Calculated properties

[GGA-PBEsol] La2RuScSe6 (lanthanum ruthenium scandium selenide) [Fm-3m, no. 225], under 1 GPa pressure (remark: doubtful): net spin moment = 0.0 μB per atom
[PBEsol+U] wolframite-type NiMoO4 [P2/c], at 20 GPa: net spin moment = 0.3 μB per atom
[GGA-PBEsol] NpMn2Ge2 (neptunium manganese germanide) [I4/mmm, no. 139] (remark: not the ground state): net spin moment = 1.4 μB per atom
[GGA-PBEsol] FeRh2In [P4/mmm], P4/mmm order with 33% unlike pairs: net spin moment = 1.1 μB per atom
[r²SCAN] NaFeAs2O6 [R3] (remark: not the ground state): net spin moment = 0.5 μB per atom
[HSE06] UAl3 [Pm-3m], +0.75% uniaxial strain along [001] (remark: not the ground state): net spin moment = 0.7 μB per atom
[r²SCAN] intermetallic Mn2Ag3Al [P4mm, no. 99]: net spin moment = 1.3 μB per atom
[GGA-PBEsol] intermetallic ScMnGa [P4/nmm, no. 129]: net spin moment = 0.7 μB per atom
[LDA] intermetallic UPtSn [P-62m, no. 189], [1-100] axis strained uniaxially by +1.5%: net spin moment = 0.9 μB per atom
[LDA] Fe2Ga2S5 [P-3m1] (remark: not the ground state): net spin moment = 0.0 μB per atom
[r²SCANh] MgCdCoAs2O8 [P1, no. 1], (001) in-plane biaxial strain of +0.8%: net spin moment = 0.2 μB per atom
[GGA-PBEsol] SrNiO2 [Cmcm]: net spin moment = 0.4 μB per atom
[GGA-PBEsol] Ti2Co3Al [Cmmm]: net spin moment = 0.3 μB per atom
[GGA-PBEsol] intermetallic BaCo3Ni2 [P6/mmm, no. 191]: net spin moment = 0.9 μB per atom
[LDA] MgLa2CrO6 [R-3], +1.6% biaxial strain in the (0001) plane: net spin moment = 0.2 μB per atom
[LDA] intermetallic IrNi7 [Fm-3m, no. 225]: net spin moment = 0.5 μB per atom